Simulation summary

1. P42/mnm IrO2(100) on Fm-3m ThP(100), fit 2: r²SCAN+rVV10 interfacial work of separation 3.94 J/m^2, shortest interfacial contact distance 2.15 angstrom, contact potential difference Φ(IrO2) − Φ(ThP) 3.32 eV
2. P-3m1 MgO2H2(0001) on P63mc BeO(0001)A: r²SCAN+rVV10 interfacial work of separation 0.664 J/m^2, shortest interfacial contact distance 1.83 angstrom, interface dipole -1.51 eV
3. Ir (111)/TaAs2 (20-1) interface, fit 2: r²SCAN+rVV10 interfacial work of separation 3.35 J/m^2, shortest interfacial contact distance 2.39 angstrom, contact potential difference Φ(Ir) − Φ(TaAs2) 0.482 eV
4. In0.6875Al0.3125P/Zn0.75Mg0.25S0.25Se0.75 on Ge(110): HSE06 + SOC (remark: this method failed a lab check: barrier for electrons) conduction band lineup (Zn0.75Mg0.25S0.25Se0.75 measured from In0.6875Al0.3125P) -0.0904 eV
5. Ba4PdN2Br in R-3m, No. 166: r²SCAN+rVV10 (remark: the crystal is unstable) energy released on reaction with solid magnesium 3.93 eV per Mg atom
6. LiI (100)/Mg3NF3 (100) interface: r²SCAN+rVV10 with HSE06 band edges valence band lineup (LiI measured from Mg3NF3) 1.16 eV, conduction band lineup (LiI measured from Mg3NF3) 0.637 eV
7. In4Sn3O12 (100)/AlNbO4 (110) interface: r²SCAN+rVV10 with HSE06 band edges valence band lineup (In4Sn3O12 measured from AlNbO4) -0.0351 eV, conduction band lineup (In4Sn3O12 measured from AlNbO4) -2.37 eV
8. MgF2 (110)/hexagonal BN (0001) interface: r²SCAN+rVV10 with HSE06 band edges valence band lineup (MgF2 measured from BN) -4.90 eV, conduction band lineup (MgF2 measured from BN) -0.788 eV
9. Cu2O (110)/MgO (100) interface: r²SCAN+rVV10 interfacial work of separation 0.930 J/m^2, shortest interfacial contact distance 2.03 angstrom, interface dipole 0.733 eV
10. Ta12Ni11B10 in P-6m2, (20-23) surface, no spin: DFT (r2SCAN) surface energy γ 2.48 J/m^2
11. Sb2Te3 (0001)/Li2CeP2 (0001) interface: r²SCAN+rVV10 with HSE06 band edges valence band lineup (Sb2Te3 measured from Li2CeP2) 0.109 eV, conduction band lineup (Sb2Te3 measured from Li2CeP2) -1.11 eV
12. Fd-3m MgAl2O4(100) on P63/mmc CuAlO2(10-10): r²SCAN+rVV10 shortest interfacial contact distance 1.81 angstrom